Calculated properties

DFT (PBEsol) gives ScAlN2 (P4/nmm) an incompressibility of 224 GPa.
TASK gives trigonal ZrSiC2 (P3m1, #156) a computed bandgap of 1.38 eV.
GW (G₀W₀@PBE) predicts that trigonal CaMg2As2 (P-3m1, #164) (+1.5% biaxial strain in (0001), no Poisson relaxation) has a computed bandgap of 1.92 eV.
SevenNet-0 (machine-learned potential) gives beta-NaN3 (remark: without LO-TO splitting) a maximum zone-center phonon frequency (no LO-TO splitting) of 2154 cm⁻¹.